{"formula": "InGeS3", "sg": "P-31m", "xc": "r2SCAN", "orientationally averaged clamped-ion permittivity": 6.60, "average static dielectric constant": 11.8, "average polar phonon energy [meV]": 31, "mean phonon energy [meV]": 26}
{"formula": "ZrMgCl6", "sg": "P-31c", "xc": "r2SCAN+rVV10", "average on-site IFC (Mg) [N/m]": 93, "average on-site IFC (Zr) [N/m]": 242, "average on-site IFC (Cl) [N/m]": 85}